Computed values

DyMg$_4$O$_{10}$B$_3$ (Cm); PBEsol; Hubbard-I promotion energy of an f electron into empty conduction states: 5.6 eV